Simulation summary

Within r2SCAN, La4Fe2AlGaC2 [I4/mmm] (remark: doubtful: the cell and its end members may not have kept one structure) is found to have an excess enthalpy over a mechanical mixture of P4/mmm La2FeGaC and P4/mmm La2FeAlC of 1.295 meV atom⁻¹.